r²SCAN run on RuIr2Cu2Al4 in I-4m2, (100) surface, 8.1 Å film finished: avg. NN distance rNN = 2.454 Å, slab thickness between the outermost nuclei = 7.703 Å, closest atom–atom distance = 2.374 Å
r²SCAN+rVV10 run on Hf4CuGaC2 in P-6m2, no. 187, Ni atom occupying a Cu lattice site, 1 out of 4 finished: substitution energy E_sub = -0.42 eV
HSE run on Li2UN2(11-20) surface in P-3m1, no. 164, d_slab = 3.4 Å (remark: doubtful: it includes the strain energy of another functional's geometry) finished: surface formation energy = 0.96 J/m²
OFR2 run on TiVCrMn in P4mm, no. 99, W atom occupying a Mn lattice site, 1 out of 8 finished: DOS within ~0.4 eV of EF = 1.191 states/eV per atom
r²SCAN+rVV10 run on Ti6AlCdP in P-62c, no. 190 (remark: doubtful: it includes the strain energy of another functional's geometry) finished: ΔEf = -0.46 eV/atom
r²SCAN run on Nb4W3 in R-3m, Ta substituting for Nb (next to 5 Nb and 3 W), 1 in 16 finished: a-axis lattice constant = 4.568 Å, average bond length at the dopant site (8 nearest neighbors) = 2.804 Å, volume change per atom = 0.023 %
r²SCAN+SOC run on Hf5N4(101) surface in I4/m, no. 87, d_slab = 11.5 Å (remark: doubtful: it includes the strain energy of another functional's geometry) finished: surface formation energy = 2.38 J/m²
HSE12s run on TaW4Mo4(100) surface in I4/mmm, no. 139, d_slab = 14.2 Å finished: DOS within ~0.2 eV of EF = 0.617 states/eV per atom
MACE-MPA-0 (machine-learned potential) run on MgPbSe2 in R3m, no. 160 finished: incompressibility = 49 GPa
HISS run on Cs2HgSnTe4(100) surface in I-42m, no. 121, d_slab = 4.5 Å finished: calculated lowest direct bandgap = 2.486 eV
MACE-MPA-0 (machine-learned potential) run on TlCdCrCl6 in P312, no. 149 finished: atomic volume = 30.5 Å³ per atom
r²SCAN run on PbSnSSe in Pm, sheet, 1 layer (remark: doubtful: it includes the strain energy of another functional's geometry) finished: ΔEf = -0.52 eV/atom
r²SCAN+SOC run on ordered Zr0.5Ti0.5N in P4mm, no. 99, C atom occupying a N lattice site (site 3 of 6), 1 out of 24 finished: DOS within ~0.4 eV of EF = 0.388 states/eV per atom
DD-r²SCANH run on Cd4SiSe6 in Cc, no. 9 finished: calculated largest energy gap near the Fermi level = 2.038 eV, calculated HOMO-LUMO energy gap ΔEHL = 2.038 eV; vs observed: band gap = 1.74 eV (single crystal, direct, photocurrent quantum yield spectra)
HSE run on InGa3AsSb3 in R3m, no. 160, neutral H interstitial, 32 atoms per supercell, pure elements as reference (remark: doubtful: it includes the strain energy of another functional's geometry) finished: formation energy = 1.26 eV
GGA-PBEsol run on GdCuO2, (11-20) slab, thickness ≈ 7 Å, indices referred to the ordered cell, Ga substituted for the outermost Gd finished: magnetization M = 0.88 μB/atom
LDA run on UAu2Sn in R-3m finished: DOS within ~0.4 eV of EF = 1.877 states/eV per atom, maximum local spin moment = 1.917 Bohr magnetons
HSE03+SOC run on Zn3S2Te(10-10) surface in P6_3mc, no. 186, d_slab = 6.8 Å finished: electron affinity = 3.77 eV
HSE run on Lu2TiO5(001) surface in Cmcm, no. 63, d_slab = 15.4 Å finished: E_vac − E_VBM = 5.33 eV
SevenNet-l3i5 (machine-learned potential) run on Zr2BiO2 in I4/mmm, no. 139 finished: second-order elastic constant C44 = 38.25 GPa, Poisson's ratio from the Hill-averaged bulk and shear moduli = 0.283, longitudinal acoustic velocity (polycrystalline average) = 3.893 km/s, S-wave velocity of the polycrystalline material = 2.143 km/s, θD from the mean sound velocity = 276.0 K
HSE run on RbBaBr3 in Pmmn, Ca substituting for Rb, 1 in 6 finished: a-axis lattice constant = 4.988 Å, length of lattice vector b = 7.983 Å, lattice parameter c = 10.10 Å, average bond length at the dopant site (2 nearest neighbors) = 2.877 Å, volume change per atom = -2.594 %
HSE run on SrZn3 in R-3m, (11-20) surface, 8.6 Å film finished: work function = 3.45 eV
GGA-PBEsol run on Sr3Al2SnO9 in P-3m1, no. 164, Si atom occupying an Al lattice site, 25% Si-doped (remark: doubtful: the average over energy may be far from the value at the Fermi level itself, and can even change the other way) finished: DOS within ~0.4 eV of EF = 0.480 states/eV per atom
r²SCAN run on Ti5Ru6As, (001) film, about 13 Å thick (on the ordered crystal's own axes), with Mn for the outermost Ti finished: DOS within ~0.2 eV of EF = 0.436 states/eV per atom, electron spin polarization in an energy window around EF = 1.32 %, maximum local spin moment = 4.084 Bohr magnetons